Computed values

crystal & functional & remark & σ[E(OH + 2 adjacent trapped e⁻) − E(hydride)] across sites for q = -1 [eV] \\
\hline
interstitial hydrogen in amorphous InGaZnO$_4$ & r²SCAN & a learned potential made the glass; not checked against measurements; some of its traps are shallow in r2SCAN, and may ionise in a larger cell & 0.42 \\
H interstitial in amorphous In-Ga-Zn-O (In:Ga:Zn = 2:2:1) & HSE06 (relaxed in HSE06) & a learned potential made the glass; not checked against measurements; some of its traps are shallow in r2SCAN, and may ionise in a larger cell & 0.38 \\